DFT results

LAK on r2SCAN geometries gives an O atom (bonded to 2 In and 1 Zn; 3.64 Å from the defect) at an O vacancy holding one H (charge +1; as H on metal; the missing O was bonded to 2 Ga and 1 Zn; nearest metals Ga at 1.8 Å, Ga at 2.0 Å, Zn at 2.7 Å, Zn at 2.9 Å and Zn at 3.2 Å) in melt-quenched amorphous InGaZnO4 (quench rate 3 K/ps) (remark: such values missed their lab check; a learned potential made the glass) a nuclear quadrupole coupling constant C_Q of ¹⁷O of 4.27 MHz.